First-principles data

## In3Al2As3Sb2 (space group Imm2, #44)
mBEEF results
orientationally averaged effective hole mass (harmonic average): 0.122 m_e